{"formula": "GdFe3(BO3)4", "sg": "R32, rhombohedral", "xc": "r2SCAN+U", "current spin polarization P (maximized over direction) [%]": 0.0, "maximum altermagnetic spin splitting [eV]": 0.00, "mean altermagnetic band splitting [eV]": 0.000}
{"formula": "Fe2TiS4", "sg": "I-42m, tetragonal", "xc": "r²SCAN", "current spin polarization P (maximized over direction) [%]": 0.0, "maximum altermagnetic spin splitting [eV]": 0.00, "mean altermagnetic band splitting [eV]": 0.000, "energy by which the lowest altermagnetic ordering is favored over its best non-AM competitor [meV per magnetic atom]": -0.4}
{"formula": "MgMnGe2O6", "sg": "C2/c, monoclinic", "xc": "r2SCAN+U", "current spin polarization P (maximized over direction) [%]": 0.0, "maximum altermagnetic spin splitting [eV]": 0.00, "mean altermagnetic band splitting [eV]": 0.000}
{"formula": "MnFeO(PO4)", "sg": "C2/c, monoclinic", "xc": "r2SCAN+U", "current spin polarization P (maximized over direction) [%]": 0.0, "maximum altermagnetic spin splitting [eV]": 0.00, "mean altermagnetic band splitting [eV]": 0.000, "energy by which the lowest altermagnetic ordering is favored over its best non-AM competitor [meV per magnetic atom]": -4.9}